Computed values

Compound, Symmetry, Theory, Remark, ω_max(Γ) [cm-1]
Al2Cd2MgCa, P-3m1, SevenNet-0 (machine-learned potential), without LO-TO splitting, 233
Ag5ZrMg4, P4/mmm, DFT (PBEsol), without LO-TO splitting, 242
NpBr4, I41/amd, SevenNet-0 (machine-learned potential), without LO-TO splitting, 159
Ge2Si7C, Imm2, DFT (PBEsol), without LO-TO splitting, 531
NaLaHf2O6, R3, DFT (PBEsol), doubtful; without LO-TO splitting, 812
BaPbPCl, R3m, optB88-vdW, without LO-TO splitting, 243
Pt2TiZrSi2, R3m, SevenNet-0+D3(BJ) (machine-learned potential), without LO-TO splitting, 301
CoAgAl6, P-6m2, MACE-MPA-0 (machine-learned potential), without LO-TO splitting, 391
K4HClBr2, P2/m, PET-OMAD-S (machine-learned potential), without LO-TO splitting, 468
MgSr4O5, I4/m, rigid-ion Morse (force field), without LO-TO splitting, 485
NbTaCd4O9, P3c1, PET-OMat-S (machine-learned potential), without LO-TO splitting, 742
GaRbTe2, Ama2, DFT (PBEsol), without LO-TO splitting, 239
Al2LuScO6, P-3m1, DFT (PBEsol), without LO-TO splitting, 804
MgPd5, C2/m, DFT (PBEsol), without LO-TO splitting, 276
CoNi7B4, Cmm2, PET-OMat-S (machine-learned potential), without LO-TO splitting, 557
Pb3PdPt2LaCa2, Amm2, PET-OMat-S (machine-learned potential), without LO-TO splitting, 175